DFT-HSE06 run on diamond cubic Si (Fd-3m), Pt on Si's site next to interstitial O, in its lowest form at each charge finished: (0/-1) charge transition level above the VBM at -1.5% hydrostatic volume change = 0.950 eV, (0/-1) charge transition level above the VBM at +1.5% hydrostatic volume change = 0.940 eV, (0/-1) transition level above the valence band maximum under +2% biaxial (001) in-plane strain, for the lowest-energy orientation = 0.769 eV, defect level E(0/-1) − Ev in the most stable orientation, uniaxially stressed along [110] to -1% strain = 0.936 eV, defect level E(0/-1) − Ev in the most stable orientation, uniaxially stressed along [110] to +1% strain = 0.915 eV
DFT-HSE06 run on m-hafnium oxide, complex formed by tungsten replacing hafnium and silicon replacing hafnium (WHf–SiHf), in its lowest form at each charge (remark: the supercell may bias an open shell's anisotropy; its two charges lie on unlike sites or axes; not checked against measurements) finished: (+1/0) charge transition level above the VBM at -1.5% hydrostatic volume change = 3.894 eV, (+1/0) charge transition level above the VBM at +1.5% hydrostatic volume change = 3.830 eV, ε(+1/0) − E_VBM at +2% biaxial (001) strain = 3.754 eV, defect level E(+1/0) − Ev, uniaxially stressed along [100] to -1% strain = 3.888 eV, defect level E(+1/0) − Ev, uniaxially stressed along [100] to +1% strain = 3.823 eV
DFT-HSE06 run on wurtzite ZnO (No. 186), Tc at the Zn position, lowest formation energy configuration for each q (remark: the spin is unsure; not checked against measurements) finished: (+3/+2) charge transition level above the VBM at -1.5% hydrostatic volume change = 1.200 eV, (+3/+2) charge transition level above the VBM at +1.5% hydrostatic volume change = 1.365 eV, ε(+3/+2) − E_VBM at -2% biaxial (001) strain = 1.145 eV, ε(+3/+2) − E_VBM at +2% biaxial (001) strain = 1.462 eV, defect level E(+3/+2) − Ev in the most stable orientation, uniaxially stressed along [100] to -1% strain = 1.240 eV, defect level E(+3/+2) − Ev in the most stable orientation, uniaxially stressed along [100] to +1% strain = 1.287 eV
DFT-HSE06 run on hafnon (hafnium silicate), complex formed by yttrium replacing hafnium and yttrium replacing hafnium (YHf–YHf), in its lowest form at each charge (remark: the pair may not be bound; the supercell may bias an open shell's anisotropy; not checked against measurements) finished: (-1/-2) charge transition level above the VBM at -1.5% hydrostatic volume change = 0.805 eV, (-1/-2) charge transition level above the VBM at +1.5% hydrostatic volume change = 0.793 eV, ε(-1/-2) − E_VBM at -2% biaxial (001) strain = 0.793 eV, ε(-1/-2) − E_VBM at +2% biaxial (001) strain = 0.819 eV, defect level E(-1/-2) − Ev in the most stable orientation, uniaxially stressed along [100] to -1% strain = 0.806 eV, defect level E(-1/-2) − Ev in the most stable orientation, uniaxially stressed along [100] to +1% strain = 0.822 eV
DFT-HSE06 run on cubic boron nitride, complex formed by silicon replacing boron and magnesium replacing boron (SiB–MgB), in its lowest form at each charge (remark: not checked against measurements) finished: (+1/0) charge transition level above the VBM at -1.5% hydrostatic volume change = 0.117 eV, (+1/0) charge transition level above the VBM at +1.5% hydrostatic volume change = 0.110 eV, (+1/0) transition level above the valence band maximum under -2% biaxial (001) in-plane strain, for the lowest-energy orientation = 0.038 eV, defect level E(+1/0) − Ev in the most stable orientation, uniaxially stressed along [110] to -1% strain = 0.086 eV, defect level E(+1/0) − Ev in the most stable orientation, uniaxially stressed along [110] to +1% strain = 0.058 eV
DFT-HSE06 run on alpha-quartz SiO2 (P3221), Hf on Si's site next to N on O's site, in its lowest form at each charge (remark: the pair may not be bound; the supercell may bias an open shell's anisotropy; not checked against measurements) finished: (+1/0) charge transition level above the VBM at -1.5% hydrostatic volume change = 1.705 eV, (+1/0) charge transition level above the VBM at +1.5% hydrostatic volume change = 1.609 eV, ε(+1/0) − E_VBM at -2% biaxial (001) strain = 1.771 eV, ε(+1/0) − E_VBM at +2% biaxial (001) strain = 1.504 eV, defect level E(+1/0) − Ev in the most stable orientation, uniaxially stressed along [100] to -1% strain = 1.725 eV, defect level E(+1/0) − Ev in the most stable orientation, uniaxially stressed along [100] to +1% strain = 1.667 eV
DFT-HSE06 run on monoclinic zirconia, complex formed by nitrogen replacing oxygen and lanthanum replacing zirconium (NO–LaZr), in its lowest form at each charge (remark: the supercell may bias an open shell's anisotropy; not checked against measurements) finished: (+3/+1) charge transition level above the VBM at -1.5% hydrostatic volume change = 1.619 eV, (+3/+1) charge transition level above the VBM at +1.5% hydrostatic volume change = 1.695 eV, ε(+3/+1) − E_VBM at -2% biaxial (001) strain = 1.772 eV, ε(+3/+1) − E_VBM at +2% biaxial (001) strain = 1.615 eV, defect level E(+3/+1) − Ev, uniaxially stressed along [100] to -1% strain = 1.655 eV, defect level E(+3/+1) − Ev, uniaxially stressed along [100] to +1% strain = 1.651 eV
DFT-HSE06 run on zinc-blende GaP (F-43m), Cd on Ga's site next to Mg on Ga's site, in its lowest form at each charge (remark: the pair may not be bound; not checked against measurements) finished: (-1/-2) charge transition level above the VBM at -1.5% hydrostatic volume change = 0.498 eV, (-1/-2) charge transition level above the VBM at +1.5% hydrostatic volume change = 0.490 eV, (-1/-2) transition level above the valence band maximum under -2% biaxial (001) in-plane strain, for the lowest-energy orientation = 0.500 eV, (-1/-2) transition level above the valence band maximum under +2% biaxial (001) in-plane strain, for the lowest-energy orientation = 0.397 eV, defect level E(-1/-2) − Ev in the most stable orientation, uniaxially stressed along [110] to -1% strain = 0.495 eV, defect level E(-1/-2) − Ev in the most stable orientation, uniaxially stressed along [110] to +1% strain = 0.475 eV
DFT-HSE06 run on 4H-silicon carbide, complex formed by the carbon self-interstitial and phosphorus replacing silicon (C_i–P_Si), in its lowest form at each charge (remark: not checked against measurements) finished: (0/-1) charge transition level above the VBM at -1.5% hydrostatic volume change = 2.025 eV, (0/-1) charge transition level above the VBM at +1.5% hydrostatic volume change = 2.003 eV, ε(0/-1) − E_VBM at -2% biaxial (001) strain = 1.934 eV, ε(0/-1) − E_VBM at +2% biaxial (001) strain = 1.892 eV, defect level E(0/-1) − Ev in the most stable orientation, uniaxially stressed along [100] to -1% strain = 1.919 eV, defect level E(0/-1) − Ev in the most stable orientation, uniaxially stressed along [100] to +1% strain = 1.961 eV
DFT-HSE06 run on wurtzite AlN (P63mc), S on N's site next to Si on Al's site, in its lowest form at each charge (remark: not checked against measurements) finished: (+1/0) charge transition level above the VBM at -1.5% hydrostatic volume change = 4.336 eV, (+1/0) charge transition level above the VBM at +1.5% hydrostatic volume change = 4.244 eV, ε(+1/0) − E_VBM at -2% biaxial (001) strain = 4.515 eV, ε(+1/0) − E_VBM at +2% biaxial (001) strain = 4.033 eV, defect level E(+1/0) − Ev in the most stable orientation, uniaxially stressed along [100] to -1% strain = 4.312 eV, defect level E(+1/0) − Ev in the most stable orientation, uniaxially stressed along [100] to +1% strain = 4.232 eV
DFT-HSE06 run on Si2N2O (Cmc21), F on O's site next to N on O's site, in its lowest form at each charge (remark: the supercell may bias an open shell's anisotropy; not checked against measurements) finished: (+1/0) charge transition level above the VBM at -1.5% hydrostatic volume change = 1.454 eV, (+1/0) charge transition level above the VBM at +1.5% hydrostatic volume change = 1.419 eV, ε(+1/0) − E_VBM at -2% biaxial (001) strain = 1.541 eV, ε(+1/0) − E_VBM at +2% biaxial (001) strain = 1.375 eV, defect level E(+1/0) − Ev, uniaxially stressed along [100] to -1% strain = 1.497 eV, defect level E(+1/0) − Ev, uniaxially stressed along [100] to +1% strain = 1.370 eV
DFT-HSE06 run on A-type lanthanum oxide, complex formed by the oxygen self-interstitial and hafnium replacing lanthanum (O_i–Hf_La), in its lowest form at each charge (remark: not checked against measurements) finished: (+1/-1) charge transition level above the VBM at -1.5% hydrostatic volume change = 1.920 eV, (+1/-1) charge transition level above the VBM at +1.5% hydrostatic volume change = 1.879 eV, ε(+1/-1) − E_VBM at -2% biaxial (001) strain = 1.833 eV, ε(+1/-1) − E_VBM at +2% biaxial (001) strain = 1.868 eV, defect level E(+1/-1) − Ev in the most stable orientation, uniaxially stressed along [100] to -1% strain = 1.892 eV, defect level E(+1/-1) − Ev in the most stable orientation, uniaxially stressed along [100] to +1% strain = 1.907 eV